formula; symmetry; case; lab value; functional; remark; result
AuBiS2; P3m1; -; -; LDA; -; "electronic density of states near the Fermi level (within about 0.2 eV) 0.259 states/eV per atom; Fermi velocity averaged over the Fermi surface 5.027 10⁵ m/s"
Cu3Au-type Ir3Ta; -; +2.25% biaxial strain in the (001) plane, other dimensions held; -; vdW-DF-C09; -; "electronic density of states near the Fermi level (within about 0.2 eV) 0.398 states/eV per atom; Fermi velocity averaged over the Fermi surface 5.801 10⁵ m/s; energy difference ΔE with respect to the unstrained lattice 35.57 meV/atom; half-trace of the in-plane stress tensor (compression negative) 16.17 GPa"
GeSi3C6; Cm; +2.4% biaxial strain in the (010) plane; -; PBE; -; "electronic density of states near the Fermi level (within about 0.2 eV) 0.171 states/eV per atom; energy difference ΔE with respect to the unstrained lattice 11.03 meV/atom; half-trace of the in-plane stress tensor (compression negative) 8.761 GPa"
ZnAgMn6N2; P4/mmm; +3% uniaxial strain along [110]; -; PBE; -; "electronic density of states near the Fermi level (within about 0.2 eV) 0.844 states/eV per atom; spin polarization near the Fermi level -12.07 %; largest on-site spin moment 2.554 μB"
NiAs-type CrAs; -; -; CrAs (MnP type, Pnma): ordered moment 1.7 μB (for Cr); PBEsol; -; "electronic density of states near the Fermi level (within about 0.2 eV) 0.611 states/eV per atom; spin polarization near the Fermi level 22.44 %; largest on-site spin moment 2.284 μB"
TiMnN2; P6_3/mmc; -; -; PBEsol; not the ground state; "electronic density of states near the Fermi level (within about 0.2 eV) 0.716 states/eV per atom; spin polarization near the Fermi level 9.21 %; largest on-site spin moment 2.175 μB"
Cr3C2N; P-62m; -0.8% biaxial strain in the (0001) plane; -; LDA (VWN); doubtful; electronic density of states near the Fermi level (within about 0.2 eV) 0.403 states/eV per atom
Sn2InAgLi4; R-3m; -; -; PBE; -; electronic density of states near the Fermi level (within about 0.2 eV) 0.334 states/eV per atom
NbRuSr2O6; I4/m; +1.6% biaxial strain in the (001) plane, other dimensions held; -; PBEsol; -; "electronic density of states near the Fermi level (within about 0.2 eV) 0.340 states/eV per atom; spin polarization near the Fermi level -72.58 %; largest on-site spin moment 0.750 μB; energy difference ΔE with respect to the unstrained lattice 7.401 meV/atom; half-trace of the in-plane stress tensor (compression negative) 6.236 GPa"
Ag2FBr; Amm2; at 8 GPa; -; PBE+D3(BJ); -; electronic density of states near the Fermi level (within about 0.2 eV) 0.039 states/eV per atom
NiFeGe2; Pmc2_1; -2.25% biaxial strain in the (001) plane; -; PBE; -; "electronic density of states near the Fermi level (within about 0.2 eV) 0.730 states/eV per atom; spin polarization near the Fermi level -51.09 %; largest on-site spin moment 1.212 μB; energy difference ΔE with respect to the unstrained lattice 6.839 meV/atom; half-trace of the in-plane stress tensor (compression negative) -3.654 GPa"
FeCoSe2; P-4m2; -; -; rev-vdW-DF2; -; "electronic density of states near the Fermi level (within about 0.2 eV) 0.487 states/eV per atom; Fermi velocity averaged over the Fermi surface 3.464 10⁵ m/s"
CdIn2SnSb4; Cm; +1.5% biaxial strain in the (001) plane; -; PBEsol; doubtful; electronic density of states near the Fermi level (within about 0.2 eV) 0.055 states/eV per atom
AlCuO2; P4mm; -; -; PBE; -; "electronic density of states near the Fermi level (within about 0.2 eV) 0.288 states/eV per atom; Fermi velocity averaged over the Fermi surface 1.671 10⁵ m/s"
Bi2Cs; Fd-3m; -; -; PBEsol; doubtful; electronic density of states near the Fermi level (within about 0.2 eV) 0.705 states/eV per atom
Cr3MnSi4; R3; -; -; PBE; -; "electronic density of states near the Fermi level (within about 0.2 eV) 0.814 states/eV per atom; spin polarization near the Fermi level 6.54 %; largest on-site spin moment 1.402 μB"